Simulation summary

* Cu4 Pt1 in No. 139, (110) slab, 7.7 Å film: HSE06 hybrid DFT vacuum work function 4.74 eV
* Al1 As4 In3 in No. 156: HSE06 hybrid DFT V/N 27.0 Å3/atom
* Ga1 In1 P2 in No. 115, Si incorporated on the Ga sublattice (site 3 of 3), 1 in 8: DFT (PBEsol) (remark: doubtful) net spin magnetization integrated over the cell 0.082 Bohr magnetons, maximum atom-resolved spin moment 0.010 Bohr magnetons
* Ge3 Si2 Sn1 in No. 12: r2SCAN meta-GGA (remark: doubtful: the gap is so narrow that the bands may be crossed or inverted) calculated band-gap energy 0.09 eV
* S2 Se2 Sn1 V1 in No. 6, 2D form, 1 layer: DFT-LDA calculated band-gap energy 0.00 eV
* Ge1 Sc3 Te2 in No. 15, Sb incorporated on the Ge sublattice, 1 in 6: HSE06 hybrid DFT electronic DOS in a window of about ±0.4 eV centered on the Fermi energy 0.350 states/eV per atom
* Cs2 K1 Rb1 Se5 Te1 in No. 8: PET-OMAD-S (machine-learned potential) ΔE$_f$ -0.82 eV/atom
* Ru1 Si1 Y1 in No. 129: r²SCAN+SOC electronic DOS in a window of about ±0.2 eV centered on the Fermi energy 0.592 states/eV per atom
* As1 Ga6 P4 Sb1 in No. 21: GW (G0W0@r²SCAN) calculated largest energy gap near the Fermi level 1.460 eV, calculated HOMO-LUMO energy gap ΔE$_{HL}$ 1.460 eV
* Ge6 Pb1 Si5 in No. 156, Bi incorporated on the Ge sublattice (site 2 of 6), 1 in 18: r2SCAN meta-GGA lattice constant a 3.985 Å, c-axis lattice parameter 20.26 Å, average distance from the dopant site to its 4 nearest neighbors 2.839 Å, volumetric strain based on volume per atom 1.907 %
* Au1 Cu1 Mg4 Rh2 in No. 166, neutral Mg vacancy (8-fold site), 32-atom cell: DFT (PBEsol) electronic DOS in a window of about ±0.4 eV centered on the Fermi energy 0.374 states/eV per atom
* Pb3 Se1 Te2 in No. 71, (001) slab, 20.1 Å film: HSE06 hybrid DFT CBM depth below vacuum 4.24 eV
* Al5 In1 Sb6 in No. 6, neutral Al self-interstitial, 24-atom cell, from the pure elements: DFT (PBEsol) (remark: doubtful) defect formation energy 1.99 eV
* C1 N2 O2 Y2 in No. 194, neutral C vacancy, 42-atom cell, from the pure elements: HSE06 hybrid DFT defect formation energy 3.64 eV
* Ba1 Mg2 S3 in No. 71, neutral Mg vacancy, 30-atom cell: r2SCAN meta-GGA calculated largest energy gap near the Fermi level 2.271 eV, calculated HOMO-LUMO energy gap ΔE$_{HL}$ 0.000 eV
* Cd1 Hg1 S3 Zn1 in No. 25: DD-RSH-CAM calculated largest energy gap near the Fermi level 2.090 eV, calculated HOMO-LUMO energy gap ΔE$_{HL}$ 2.090 eV
* NbWMo2 in Fm-3m, neutral Nb vacancy, 32-atom cell, from the pure elements: BEEF-vdW (remark: doubtful: it includes the strain energy of another functional's geometry) defect formation energy 4.11 eV
* Mg1 Pb3 S5 Sn1 in No. 8, neutral Pb self-interstitial, 30-atom cell: vdW-DF3-opt1 calculated largest energy gap near the Fermi level 0.387 eV, calculated HOMO-LUMO energy gap ΔE$_{HL}$ 0.387 eV
* Cd3 Pb4 Se8 Sn1 in No. 6, neutral Sn on the Pb site (site 1 of 4), 32-atom cell, from the pure elements: DFT-LDA (remark: doubtful: it includes the strain energy of another functional's geometry) defect formation energy 0.31 eV
* Cl1 I2 Zr1 in No. 38, neutral I vacancy (site 3 of 3), 32-atom cell, from the pure elements: DFT-LDA (remark: doubtful: it includes the strain energy of another functional's geometry) defect formation energy 3.62 eV
* As1 Fr1 Zn1 in No. 194, In incorporated on the Zn sublattice, 1 in 8: r2SCAN meta-GGA lattice constant a 4.307 Å, c-axis lattice parameter 12.24 Å, average distance from the dopant site to its 3 nearest neighbors 2.613 Å, volumetric strain based on volume per atom 3.116 %
* Ba1 K2 Mg1 O8 P2 in No. 164: r2SCAN meta-GGA calculated largest energy gap near the Fermi level 6.300 eV, calculated HOMO-LUMO energy gap ΔE$_{HL}$ 6.300 eV
* As1 C4 Sb1 Sn2 Zr8 in No. 44: WC electronic DOS in a window of about ±0.4 eV centered on the Fermi energy 0.416 states/eV per atom
* Au2Sn3 in R-3c: r²SCAN+SOC (remark: doubtful: it includes the strain energy of another functional's geometry) ΔE$_f$ -0.07 eV/atom
* fluorite-type PtIn$_2$, Sn incorporated on the Pt sublattice, 1 in 8: OFR2 electronic DOS in a window of about ±0.4 eV centered on the Fermi energy 0.368 states/eV per atom
* Ge1 In2 Pd5 in No. 55, (100) slab, 14.0 Å film: DFT (PBEsol) vacuum work function 4.46 eV
* In6 S4 Se1 Te3 in No. 1: r2SCAN meta-GGA V/N 26.1 Å3/atom
* GeSi2 in I41/amd, (110) surface, 12.4 Å film, hydrogen-capped: r2SCAN meta-GGA IP 4.97 eV
* Heusler MnCo$_2$Si in No. 225, Ge incorporated on the Mn sublattice, 1 in 8: MS-B86bl (remark: doubtful: it includes the strain energy of another functional's geometry) substitution energy E$_{sub}$ 0.89 eV
* Al1 Fe1 H6 Na1 in No. 149, neutral O interstitial defect, 72-atom cell, from the pure elements: r2SCAN meta-GGA defect formation energy -1.51 eV
* Hf1 Pt4 S2 Se8, Sb incorporated on the Se sublattice (site 6 of 8) in a sheet, 1 in 16: HSE06 hybrid DFT (remark: doubtful) vacuum work function 5.80 eV
* Cl3 Tl1 Zn1 in No. 12: PET-MAD-S 1.6 (machine-learned potential) bulk modulus B 15 GPa